Computed values

Cl3HgNp (space group P-1, No. 2) | r2SCAN+rVV10 | electrons per atom (filled shells, Hg 5d) 10 | band centre from the valence band top (filled shells, Hg 5d) -5.70 eV | electrons per atom (filled shells, Np 6d) 1.7 | electrons per atom (filled shells, Np 5f) 4.2 | band centre from the valence band top (filled shells, Np 5f) -0.20 eV | electrons per atom (filled shells, Cl 3p) 5.3
CoNbTe2 (space group P3m1) | r2SCAN+rVV10 | electron density of states mass 4.3 m_e | effective density of conduction states at 300 K 2.2e+20 per cm³ | distance to the next conduction band 1.07 eV | hole mass 2.0 m_e | hole density of states mass 3.8 m_e | effective density of valence states at 300 K 1.9e+20 per cm³
NbFePt6 (space group P4/mmm) | r²SCAN | sizes of spin moments (with spin-orbit coupling, Fe) 3.58 μB
Br6LiRb2Ru (space group C2/m, No. 12) | HSE | computed band gap 1.95 eV
Al3Cu2Ru (space group P4/mmm, No. 123) | r²SCAN | shear modulus 91.9 GPa | Young's modulus 231 GPa | Poisson ratio 0.26 | density 6.54 g/cm³ | hydrostatic bulk modulus 159 GPa | universal anisotropy index 0.37
Ba2Bi2CaCuF14 (space group C2/c, No. 15) | r2SCAN+U | field gradient Vzz (Ba) -8.18 ×10²¹ V/m² | field gradient's asymmetry (Ba) 0.18 | quadrupole coupling size (Ba) 46.7 MHz | highest NQR line (Ba) 23.5 MHz | field gradient Vzz (Ca) -2.62 ×10²¹ V/m² | field gradient's asymmetry (Ca) 0.36
MgSnP (space group C2/m) | r2SCAN+rVV10 | interband ε2 (3 eV) 10 | interband ε2 (5 eV) 13
CS2Sc6Se3 (space group C2/m, No. 12) | r²SCAN | states at the Fermi level per eV per atom of its element (Sc 3d) 0.76 | states at the Fermi level per eV per atom of its element (C 2p) 0.043 | states at the Fermi level per eV per atom of its element (Se 4p) 0.063 | states at the Fermi level per eV per atom of its element (S 3p) 0.039
CuIn4Rh5 (space group P4/mmm, No. 123) | r²SCAN | nearest neighbours (Rh–Cu) 2.63 Å | nearest neighbours (Rh–In) 2.71 Å
O6ReSr2Zn (space group I4/m, No. 87) | r²SCAN | reflectance (450 nm) 21 % | reflectance (550 nm) 17 % | reflectance (633 nm) 16 % | reflectance (650 nm) 15 %
Ba4IrSr (space group C2/m, No. 12) | r²SCAN | electrons per atom (filled shells, Ba 5p) 6.0 | band centre from the Fermi level (filled shells, Ba 5p) -14.33 eV | electrons per atom (filled shells, Ir 5d) 8.7 | band centre from the Fermi level (filled shells, Ir 5d) -2.06 eV
Bi2CaPd (space group P4/nmm, No. 129) | r2SCAN+rVV10 | wavelength (dip in reflectance) 430 nm | reflectance (dip in reflectance) 32 %
Fe10HfZr (space group Pmmm, No. 47) | r²SCAN | field gradient Vzz (Hf) 25.7 ×10²¹ V/m² | field gradient's asymmetry (Hf) 0.01 | quadrupole coupling size (Hf) 2093 MHz | highest NQR line (Hf) 449 MHz | field gradient Vzz (Zr) 10.0 ×10²¹ V/m² | field gradient's asymmetry (Zr) 0.01
AuH4LiRb2 (space group Fddd, No. 70) | r²SCAN | mean electron mass 0.43 electron masses
As2LaRh2 (space group I4/mmm, No. 139) | r²SCAN | states at the Fermi level per eV per atom of its element (La 5d) 1.00 | states at the Fermi level per eV per atom of its element (La 4f) 0.17 | states at the Fermi level per eV per atom of its element (Rh 4d) 1.05 | states at the Fermi level per eV per atom of its element (As 4s) 0.047 | states at the Fermi level per eV per atom of its element (As 4p) 0.47
BiGaNSc4 (space group Cmcm, No. 63) | r²SCAN | net moment 0.11 μB per atom
DyMgPd (space group P-62m, No. 189) | r²SCAN | volume 21.4 Å³ per atom
CaPdPb (space group Pnma) | r²SCAN | mean Bader charge (Ca) 1.40 e | mean Bader charge (Pd) -1.03 e | mean Bader charge (Pb) -0.37 e
NaO5TaV (space group C2/c, No. 15) | HSE | sizes of the largest moments within atomic spheres (V) 0.72 μB
Pd7Rh (space group Fm-3m, No. 225) | r²SCAN | magnetisation 0.42 T | spin polarisation at Fermi level -62 %
Se2SnV (space group P-6m2, No. 187) | r²SCAN | net moment 0.00 μB per atom
BiO3Sb (space group Pnnm, No. 58) | r2SCAN+rVV10 | elastic constant (C11) 41.5 GPa | elastic constant (C12) 18.9 GPa | elastic constant (C13) 17.6 GPa | elastic constant (C22) 54.0 GPa | elastic constant (C23) 16.5 GPa | elastic constant (C33) 172 GPa
InIr5Si2Y2 (space group P4/mbm, No. 127), 193Ir Mössbauer spectrum | r²SCAN | mean isomer shift against Ir metal -0.25 mm/s
CrH5Na2 (space group Pnma, No. 62) | r²SCAN | energy above hull 6 meV/atom | cohesive energy 2.38 eV/atom | density 2.01 g/cm³